First-principles data

crystal	symmetry	theory	remark	heat of formation [eV per atom]
ordered Hf₀.₇₅Ti₀.₂₅N	No. 139	DFT (PBEsol)	-	-1.9
Pb3MgSnTe5	R3m	PET-OMAD-S (machine-learned potential)	-	-0.4
ZnCdMgSe₃	No. 1	r2SCAN meta-GGA	-	-1.0
magnesium hexafluorogermanate	No. 225	DFT (PBEsol)	-	-2.9
AgZr₂Sc₂	No. 139	HSE06 hybrid DFT	doubtful: it includes the strain energy of another functional's geometry	-0.1
Hf2ZrSe4S2	Cm	r2SCAN meta-GGA	-	-1.6
ordered Ba₀.₅Ca₀.₅MgAu₂Sn	No. 21	HSE06 hybrid DFT	-	-0.6
ordered Ga₀.₇₅Al₀.₂₅P₀.₇₅As₀.₂₅	No. 160	r2SCAN meta-GGA	-	-0.5
YLa₃P₄	No. 221	PET-OMAD-S (machine-learned potential)	-	-1.4
PdPtCl6	R-3	SG4	-	-0.3
ordered Sn₀.₈₇₅Ge₀.₁₂₅	No. 121	vdW-DF3-opt2	-	0.0
InAlAg₂MgSr	No. 12	AM05	doubtful: it includes the strain energy of another functional's geometry	-0.2
InAgHf	No. 194	WC	doubtful: it includes the strain energy of another functional's geometry	-0.1
Ag2CuRu	I-4m2	WC	doubtful: it includes the strain energy of another functional's geometry	0.5
Mg3Zn4S5Se2	R3m	DFT-LDA	doubtful: it includes the strain energy of another functional's geometry	-1.0
Zr₃YN₄	No. 221	HSE06 hybrid DFT	doubtful: it includes the strain energy of another functional's geometry	-1.9